Calculated properties

atomic silicon adsorbed on molybdenum (110)
functional: rev-vdW-DF2
closest Si(ads)–Mo(surf) contact: 2.43 Å